Computed values

Cl-loss channel forming NbF₂⁻ in DEA to gaseous NbF₂Cl | CCSD(T)//ωB97X-D3(BJ) (remark: not checked against measurements) | thermochemical threshold energy at 0 K 3.23 eV
indium gallium oxide (amorphous, 3 In per 1 Ga), quenched structure 1, no defects | r2SCAN ΔSCF (remark: such values missed their lab check; a learned potential made the glass) | change in the mean binding-energy difference O 1s less In 3d (relative to crystalline In2O3) 0.00 eV | change in the mean binding-energy difference O 1s less Ga 2p (relative to crystalline β-Ga2O3) -0.46 eV
gaseous ScCl2(SMe)⁻, doublet, anion of: dichloro(methanethiolato)scandium | ωB97X-D3(BJ) | Hirshfeld spin population on the methanethiolato ligand 0.02
Si–H bond-breaking reaction of the model silicon cluster Si(SiH₃)₃-H with HF₂⁻ in water, microsolvated by 3 extra waters, 1 mol/L etchant, associative route | PBE0-D3(BJ)/SMD//B3LYP-D4 (remark: this method missed its lab check) | Gibbs energy barrier at 25 °C (largest rise from the reactants or any minimum reached first) 85.9 kJ/mol | log10 of the Eyring rate per bond in s⁻¹ (25 °C, 1 mol/L of etchant) -2.3
cuprite (cuprous oxide), Zn on the Cu site (ZnCu), charge +1, atom: Cu with 2 O at 1.83 Å, 2.9 Å from the defect | r²SCAN | Bader charge of Cu (ground state) 0.55 e | change in the Bader charge of Cu (from the perfect crystal) 0.00 e
gas-phase dissociative ionization e⁻ + SiH2(iBu) → SiH2⁺ + iBu + 2 e⁻ | PBE0-D3(BJ)//ωB97X-D3(BJ) (remark: not checked against measurements) | thermochemical threshold energy at 0 K 11.71 eV
excess Li atom in non-crystalline La₂O₃, net charge +1, Fermi energy at midgap, cell average over ground-state sites | DD-PBE0 on r2SCAN geometries (remark: not checked against measurements; a learned potential made the glass; the glass settled further in some cells) | solution energy (against a free Li atom) -3.58 eV
pair of neutral Cl and Ge atoms in vacuum, lowest-energy state found, separate α and β spatial orbitals | scalar-relativistic r2SCAN | net number of unpaired spins (1.8 Å apart) 1 | net number of unpaired spins (2 Å apart) 1
Al₀.₇₅Sc₀.₂₅N in the flat-layer P6_3/mmc-type hexagonal structure (planarity imposed), 16.7% of cation sites occupied by La, in-plane cell vectors of the wurtzite phase's (0001) plane scaled by +2% biaxial strain, one special quasi-random Al₂₈Sc₁₂La₈N₄₈ cell | r²SCAN (remark: the same calculation in HSE06 missed its lab check) | theoretical band gap (counting any defect levels) 1.7 eV
indium gallium oxide (amorphous, 2 In per 1 Ga), Ga atom (bonded to 5 O at 1.86 to 2.27 Å), quenched structure 2, no defects | r²SCAN (remark: such values missed their lab check; a learned potential made the glass) | quadrupole coupling C_Q of ⁷¹Ga -15.4 MHz | field-gradient asymmetry η 0.31
aqueous silicon–carbon bond hydrolysis facilitated by 1,2-diaminoethane in the Si(OH)₃–CH₃ cluster representing a low-κ organosilicate, microsolvated by 3 extra waters, 1 mol/L etchant, associative route | ωB97M-V/SMD//B3LYP-D4 (remark: this method missed its lab check) | electronic energy of the reactant complex relative to the separated reactants -52.5 kJ/mol | electronic energy of the first transition state relative to the separated reactants (Si-O forms and H transfer) 1.9 kJ/mol | electronic energy of the intermediate relative to the separated reactants (adduct) -19.1 kJ/mol | electronic energy of the second transition state relative to the separated reactants (Si-C breaks and H transfer) 85.9 kJ/mol | electronic energy of the product complex relative to the separated reactants -139.6 kJ/mol
amorphous InGaZnO₄ with a low mass density of 4.75 g cm⁻³, O atom (bonded to 1 In, 1 Ga and 2 Zn at 1.86 to 2.31 Å), quenched structure 5, no defects | HSE06 on r2SCAN geometries (remark: such values missed their lab check; a learned potential made the glass) | quadrupole coupling C_Q of ¹⁷O 3.58 MHz
pristine Mo(110) compared to a-SiO₂ with a surface OH density of 4.1 per nm², initial uptake of diethylzinc after the inhibitor (dimethylamino)trimethylsilane (100 Pa; a full layer wherever it stays), at 10 Pa precursor | transition-state theory on r2SCAN+rVV10 (no better than guessing on published processes) (remark: this method missed its lab check on sticking probabilities; first steps on ideal surfaces, not a film's selectivity; one patch of a glass that a learned potential made; the slab has a lower form; this approach missed its lab check on selectivity; uptake on Mo(110) may be too high; uptake on SiO2 may be too high) | log10 of the uptake rate on Mo(110) over that on SiO2 (150 °C) 10.6 | log10 of the uptake rate on Mo(110) over that on SiO2 (250 °C) 9.7
silicon-I, B-vacancy complex (VSi–BSi), total spin moment of 0 μB in the +1 charge state and 1 μB in the 0 charge state | r²SCAN (remark: the carrier changes its orbital on the way; a real capture probably passes through an excited state; such barriers missed their lab check, and real ones can be far lower) | Marcus capture barrier (electron capture at charge +1) 0.58 eV | classical capture barrier from the configuration-coordinate curves (hole capture at charge 0) 0.01 eV | Marcus capture barrier (hole capture at charge 0) 0.00 eV
copper dialuminide in I4/mcm, No. 140, N hopping between interstitial positions, direction of minimum diffusivity, lying in the (001) plane | PBEsol + harmonic transition-state theory on rescaled r2SCAN geometries and vibrations (remark: not checked against measurements) | log10 of the diffusivity in m²/s (100 °C) -37.8 | log10 of the diffusivity in m²/s (400 °C) -23.4 | log10 of the diffusivity in m²/s (800 °C) -16.7 | activation energy of diffusion (Arrhenius slope at 400 °C) 2.40 eV | log10 of the diffusion prefactor D0 in m²/s (400 °C) -5.4
Lu₃TlC in Pm3̄m, No. 221, r²SCAN geometry | r2SCAN + SOC + Boltzmann transport with a constant mean free path (remark: the same calculation in r2SCAN missed its lab check; its Fermi surface is small, so slight doping could change this greatly) | apparent carrier density from the size of the mean Hall coefficient at 295 K 0.0196 ×10²² cm⁻³ | Hall mobility at 295 K per nm of mean free path 9.11 cm²/(V s)
SiHBr_ads → SiBr_ads + H_ads on silicon-terminated tetragonal MoSi₂(112) | harmonic transition-state theory on RPBE//rev-vdW-DF2 (remark: the surface itself rearranges; the barrier may be too low, as DFT didn't follow the whole path) | log10 of the backward rate constant in s⁻¹ (300 °C, per site at unit coverages) 5.8
the reaction cyclo[C(CH2CH3)(SiH3)CHCHCHCH]* → (EtCp)* + SiH3* on Si-terminated NiSi2(111) | optB88-vdW//rev-vdW-DF2 (remark: the same calculation in rev-vdW-DF2 missed its lab check) | activation barrier from the adsorbed reactant 0.84 eV | energy of the transition state relative to the gas-phase reactant -0.13 eV
gaseous TaF5(OMe2), name: (dimethyl ether)pentafluorotantalum | binary-encounter-Bethe (BEB) theory on Hartree-Fock orbitals with an ωB97M-V threshold (remark: not checked against measurements; Hartree-Fock's electronic state may differ from DFT's) | total electron-impact ionization cross section at 100 eV 14.0 Å² | total electron-impact ionization cross section at 200 eV 12.7 Å² | total electron-impact ionization cross section at 500 eV 8.28 Å² | total electron-impact ionization cross section at 1000 eV 5.25 Å²
the gas-phase dissociative electron attachment e⁻ + InCl2(NMe3) → InCl(NMe3)⁻ + Cl | r2SCAN-D4//ωB97X-D3(BJ) (remark: not checked against measurements) | thermochemical threshold energy at 0 K 2.31 eV
CCHCHCH(O)CC adsorbed on Mo(321) | r2SCAN+rVV10//rev-vdW-DF2 (remark: the same calculation in rev-vdW-DF2 missed its lab check) | formation energy (against CH4(g), H2O(g) and H2(g)) 5.16 eV
nickel monosilicide in Pnma, No. 62, Li on the Ni site (LiNi), chemical-potential range limited by precipitation of the pure elements or by vacancies forming spontaneously, without other compounds as competing phases | optB86b-vdW on r2SCAN geometries (remark: not checked against measurements) | solution energy (Ni-rich, Li from bulk Li) 1.62 eV | solution energy (Si-rich, Li from bulk Li) 0.64 eV
Si₃Ge (space group P-4m2) in which As replaces 3.12% of the Ge atoms (3.8×10²⁰ cm⁻³), ordered alloy, periodic dopants in charge state q = 0, undoped lattice parameters from r2SCAN, w/o SOC | LAK on r2SCAN geometries (remark: not checked against measurements) | shift of the valence band edge on doping (aligned at the host's cores) -0.026 eV | spectral weight kept by the valence band edge 99 % | share of the valence band edge on As 0.5 % | shift of the conduction band edge on doping (aligned at the host's cores) -0.096 eV | spectral weight kept by the conduction band edge 88 % | share of the conduction band edge on As 6.6 %
the gas-phase ion-pair formation e⁻ + Al(EtCp) → Al⁺ + EtCp⁻ + e⁻ | B2GP-PLYP-D3(BJ)//ωB97X-D3(BJ) (remark: not checked against measurements) | thermochemical threshold energy at 0 K 8.08 eV
osmium monosilicide in Pm3̄m, No. 221, Os self-interstitial (Osᵢ) | LAK + defect scattering theory (remark: not checked against measurements; a host atom left its site as it relaxed; spin-orbit coupling would change it) | residual resistivity in the dilute limit 43.3 μΩ cm per at.%
tetragonal (P42/nmc) Hf₀.₅Zr₀.₅O₂:Ta,N with Ta at a cation-site fraction of 3.12% and N at an anion-site fraction of 1.56%, 0 GPa, Zr₁₆Hf₁₅TaO₆₃N quasirandom supercell, single configuration | HSE06 on r2SCAN+rVV10 geometries (remark: not checked against measurements) | theoretical band gap (counting any defect levels) 5.3 eV
OH-terminated SiO₂(101) (α-cristobalite, single silanols, 4.9 OH nm⁻²), etch step (*O)3ZrF + HF(g) + H2O(g) → (*O)2ZrF2···*OH + H2O(g) (HF adding across the Zr-O back bond, with H2O as the proton's relay; Zr in place of the reacting Si atom), 1.63 nm² slab model | r2SCAN+rVV10 | zero-point correction to the reaction energy (from the separated reactants to the separated products) 0.11 eV
clean Al(111) surface, surface Al atom (bonded to 6 Al, and to Cl and Zr of the adsorbate; 0.3 Å above the adsorbate-free surface's top heavy atom; one of 2 alike) beside intact adsorbed ZrCl4, adsorbed at a surface density of 0.91 × 10¹⁴ per cm² | r2SCAN+rVV10 | shortest bond length Al-Al 2.82 Å | longest bond length Al-Al 2.89 Å | bond length Al-Cl (to the adsorbate) 2.35 Å | bond length Al-Zr (to the adsorbate) 3.18 Å
pair of neutral Mg and Sc atoms in vacuum, lowest-energy state found, separate α and β spatial orbitals | scalar-relativistic r2SCAN | net number of unpaired spins (1.6 Å apart) 3 | net number of unpaired spins (2.2 Å apart) 3 | net number of unpaired spins (2.4 Å apart) 3 | net number of unpaired spins (2.6 Å apart) 3 | net number of unpaired spins (2.8 Å apart) 3
a-InGaZnO (In:Ga:Zn = 3:1:1), O atom (bonded to 1 In and 2 Ga; 3.90 Å from the defect) at an O vacancy (charge 0; the missing O was bonded to 2 In and 1 Zn; nearest metals In at 1.7 Å, Zn at 1.8 Å, In at 1.9 Å, In at 3.3 Å and Zn at 3.3 Å) | HSE06 on r2SCAN geometries (remark: such values missed their lab check; a learned potential made the glass; it may ionize in a larger cell; includes a lasting rearrangement of the glass) | quadrupole coupling C_Q of ¹⁷O 3.53 MHz
MoO(H₂O)(NH₂)* → MoO(NH₂)* + H₂O* on the Mo/N-terminated β-Mo₂N(001) surface | r2SCAN+rVV10//rev-vdW-DF2 (remark: this method puts whole depositions too far uphill) | reaction energy (each species adsorbed separately) -0.04 eV
gas-phase reaction B(OiPr)3 → BH(OiPr)2 + Me2CO | r2SCAN-D4//PBE0-D3(BJ) (remark: not checked against measurements) | activation enthalpy at 298 K (one step) 259.4 kJ/mol